DFT results

hybrid DFT (HSE06) run on In3Ru2Sc3 (space group P31m), neutral In-on-Sc antisite, cell size N_atoms = 24 finished: density of states within about 0.4 eV of the Fermi level = 0.505 states/eV per atom
DFT (PBEsol) run on Ni3Nb2Si (space group R-3m), neutral Si-on-Ni antisite, cell size N_atoms = 24 finished: density of states within about 0.4 eV of the Fermi level = 1.060 states/eV per atom
r2SCAN+rVV10 run on Pt2SnHfSe8 (space group C2/m), neutral Se vacancy defect (site 2 of 4), cell size N_atoms = 24 finished: density of states within about 0.4 eV of the Fermi level = 0.200 states/eV per atom
DFT (r2SCAN) run on Pd20Te7 (space group R-3), Mo on the Pd site (site 1 of 4), 1 out of 20 finished: density of states within about 0.4 eV of the Fermi level = 0.491 states/eV per atom
DFT (r2SCAN) run on Ti3Fe2Al (space group P4/mmm), neutral Ti-on-Al antisite, 24-atom cell finished: density of states within about 0.4 eV of the Fermi level = 0.727 states/eV per atom, spin polarisation near the Fermi level = 10.60 %, net spin moment of the cell = 2.688 μB, largest spin moment on one atom = 1.295 μB
DFT (PBEsol) run on WMo5Al2 (space group P-4m2), Ti substituting for W, 1 in 4 finished: density of states within about 0.4 eV of the Fermi level = 0.423 states/eV per atom
HISS run on Cu2NiCo5 (space group Pmm2), Ru on the Co site (next to 8 Co and 4 Cu), 1 out of 20 finished: density of states within about 0.4 eV of the Fermi level = 0.205 states/eV per atom, spin polarisation near the Fermi level = 3.83 %, largest spin moment on one atom = 2.237 μB
DFT (PBEsol) run on HfAuIn (space group Cmcm) finished: density of states within about 0.4 eV of the Fermi level = 0.381 states/eV per atom
WC run on Ga12Mg (space group Im-3), neutral interstitial H, cell size N_atoms = 26 finished: density of states within about 0.4 eV of the Fermi level = 0.369 states/eV per atom
DFT (PBEsol) run on InY4SeS2 (space group I-4m2) finished: density of states within about 0.4 eV of the Fermi level = 0.305 states/eV per atom, shear modulus (Hill average) = 45.16 GPa, Young's modulus (Hill average) = 114.0 GPa, highest zone-centre vibration of the computed cell = 296.8 cm⁻¹, energy of mixing from Y4InSe3 and Y4InS3 in the I4/mmm structure = 2.368 meV/atom, Poisson's ratio (Hill average) = 0.262
hybrid DFT (HSE06) run on Ni2PdFeN (space group P4/mmm), Zn on the Fe site, 1 out of 6 finished: density of states within about 0.4 eV of the Fermi level = 0.229 states/eV per atom, spin polarisation near the Fermi level = -45.77 %, net spin moment of the cell = 23.89 μB, largest spin moment on one atom = 3.237 μB
WC run on Fe8CoPt5Ni2 (space group P-1), far pair finished: density of states within about 0.4 eV of the Fermi level = 0.810 states/eV per atom, spin polarisation near the Fermi level = -49.38 %, net spin moment of the cell = 55.65 μB, largest spin moment on one atom = 2.939 μB
MS1 run on Zr2Hf6N (space group Fm-3m) finished: density of states within about 0.4 eV of the Fermi level = 1.014 states/eV per atom
optB86b-vdW run on Ti6SnGePt (space group P-6) finished: density of states within about 0.4 eV of the Fermi level = 1.077 states/eV per atom
r2SCAN+SOC run on Ti2Ba2O5 (space group P4/mmm), neutral Ba vacancy defect (8-fold site), cell size N_atoms = 36 finished: density of states within about 0.4 eV of the Fermi level = 0.382 states/eV per atom
DFT (r2SCAN) run on Fe13Ge3 (space group Pm-3m), As on the Ge site, 1 out of 6 finished: density of states within about 0.4 eV of the Fermi level = 0.651 states/eV per atom, spin polarisation near the Fermi level = -43.91 %, largest spin moment on one atom = 2.891 μB
DFT (PBEsol) run on SnPtNiLa2 (space group Pm) finished: density of states within about 0.4 eV of the Fermi level = 0.687 states/eV per atom, energy of mixing from La2Ni2Sn and La2Pt2Sn in the Cmmm structure = -17.19 meV/atom
optB88-vdW run on La3Rh2Pt7 (space group C2/m) finished: density of states within about 0.4 eV of the Fermi level = 0.761 states/eV per atom
hybrid DFT (HSE06) run on Ru12Mo3W (space group P-6m2), neutral Ru vacancy defect (next to 3 Mo, 8 Ru and 1 W), cell size N_atoms = 48 finished: density of states within about 0.4 eV of the Fermi level = 0.781 states/eV per atom
vdW-DF-C09 run on Zn3Au6Sr2 (space group R-3c), neutral Sr vacancy defect, cell size N_atoms = 44 finished: density of states within about 0.4 eV of the Fermi level = 0.341 states/eV per atom
HSEsol+SOC run on ZrSc4N4 (space group I4/m), In on the Sc site, 1 out of 16 finished: density of states within about 0.4 eV of the Fermi level = 0.286 states/eV per atom
hybrid DFT (HSE06) run on In6Rh5 (space group Immm), Pb on the In site (12-fold site), x_Pb = 16.7% finished: density of states within about 0.4 eV of the Fermi level = 0.330 states/eV per atom
HSE12s run on Nb4InGaC2 (space group P-6m2), neutral In vacancy, 32-atom cell finished: density of states within about 0.4 eV of the Fermi level = 0.376 states/eV per atom
DFT (PBEsol) run on Ga3Co4Mg (space group R-3m), In on the Ga site (8-fold site), 1 out of 12 finished: density of states within about 0.4 eV of the Fermi level = 0.551 states/eV per atom
AM05+SOC run on Sn2CoCe5La (space group Amm2) finished: density of states within about 0.4 eV of the Fermi level = 3.375 states/eV per atom, largest spin moment on one atom = 0.160 μB, largest orbital moment on one atom, in size = 0.134 μB
DFT (PBEsol) run on Al3BN2P2 (space group P3m1), neutral interstitial H, cell size N_atoms = 32 finished: density of states within about 0.4 eV of the Fermi level = 0.053 states/eV per atom
DFT (r2SCAN) run on Zn3AgLa4 (space group P4/mmm), Pd on the Ag site, 1 out of 4 finished: density of states within about 0.4 eV of the Fermi level = 0.897 states/eV per atom
DFT (PBEsol) run on ScAuIn (space group P-62m), neutral Sc vacancy, 27-atom cell finished: density of states within about 0.4 eV of the Fermi level = 0.460 states/eV per atom
TASK run on CuPd8Si2 (space group Immm) finished: density of states within about 0.4 eV of the Fermi level = 0.401 states/eV per atom
hybrid DFT (HSE06) run on Ca2LaAlN (space group P4/mmm), neutral Ca vacancy, 30-atom cell finished: density of states within about 0.4 eV of the Fermi level = 0.589 states/eV per atom
DFT (LDA) run on GaZn3Hf2 (space group Fmmm), In on the Zn site (site 2 of 2), 1 out of 18 finished: density of states within about 0.4 eV of the Fermi level = 0.427 states/eV per atom
rVV10 run on TiZrSe3Te (space group Pm), As on the Te site (next to 2 Ti and 1 Zr), 1 out of 4 finished: density of states within about 0.4 eV of the Fermi level = 0.371 states/eV per atom